Y2AuMg in Fm-3m, +1% biaxial strain in the (111) plane
functional: mBEEF
density of states within about 0.2 eV of the Fermi energy: 0.715 states/eV per atom
average Fermi velocity: 4.040 10⁵ m/s
E_strain: 1.812 meV per atom
average in-plane normal stress (+ tensile, − compressive): 1.211 GPa

Zr4N4BrClI2 in Ama2
functional: PET-OMat-S+D3(BJ) (machine-learned potential)
Hill-averaged shear modulus GH: 26.86 GPa
polycrystalline Young's modulus (Hill): 64.92 GPa
highest Γ-point phonon frequency of the simulation cell: 751.8 1/cm
relative energy vs. Fmm2 ordering: -0.337 meV per atom
Hill-averaged Poisson ratio: 0.208